Simulation summary

r2SCAN+rVV10 predicts that a near-interface hydrogen interstitial in a-HfO₂/ML-WS₂ (in amorphous HfO₂, 4.3 Å away from interface 1, relaxed coordination 1 × Hf + 1 × O in charge state +1 and 2 × Hf in charge state -1) (remark: one site in one model; one charge is only metastable; its depth differs with its charge; the same calculation in HSE06 missed its lab check) has an Et − EV (+1/-1, ML WS₂) of 1.99 eV.